Calculated properties

Calculations on a complex of Mg at the Si position and antisite Si on the C sublattice in 4H-SiC (C k site and Si k site, total magnetization 2 μB at defect charge +2 and 1 μB at +1, relaxed to a metastable local minimum at charge +1) with DFT-r2SCAN (remark: one charge is never the lowest (negative U); it has rearranged away from the named sites) yield a mass-weighted displacement ΔQ between the charge states (+2/+1) of 1.00 amu^½ Å and a largest displacement of an atom between the charge states (+2/+1) of 0.09 Å. Calculations on gaseous CoCl2(thf) (name: dichloro(tetrahydrofuran)cobalt) with binary-encounter-Bethe (BEB) theory on Hartree-Fock orbitals with an ωB97M-V threshold (remark: not checked against measurements) yield a peak total electron-impact ionization cross section of 19.4 Å² and an electron energy at the peak of the ionization cross section of 80 eV. Calculations on an N vacancy with added F (charge 0; 0.6 Å into the Al0.25Ga0.75N from the interface at the Ga face (0001) of Al0.25Ga0.75N; nearest its centre are F at 0.0 Å, Al at 1.8 Å and Ga at 1.9 Å) in a stack of Al₂O₃/Al₀.₂₅Ga₀.₇₅N(0001) interface with PBEsol on HSE06 geometries (remark: atoms' shifts narrowly missed their lab check; one small model of the interface; the glass has partly ordered) yield an initial-state Al 2p binding-energy shift caused by the defect (one atom 3.2 Å from the defect's centre) of -0.07 eV, an initial-state N 1s binding-energy shift caused by the defect (one atom 3.3 Å from the defect's centre) of 0.24 eV, an initial-state N 1s binding-energy shift caused by the defect (one atom 3.5 Å from the defect's centre) of 0.33 eV and an initial-state Al 2p binding-energy shift caused by the defect (one atom 3.5 Å from the defect's centre) of -0.09 eV. Calculations on the aqueous conversion of [Al(C8H4O4)(H2O)4]⁺ (octahedral, singlet, ligand bound by 2 carboxyl O) to [Al(C8H5O4)(OH)(H2O)4]⁺ (octahedral, singlet, ligand bound by 1 carboxyl O, protonated at carboxyl O) (balanced by liquid water; ligand, in any protonation state: phthalate) with PBE0-D3(BJ)/SMD//B3LYP-D4 with no outer waters (remark: not checked against measurements) yield a standard Gibbs energy change at 25 °C of 12.8 kJ/mol.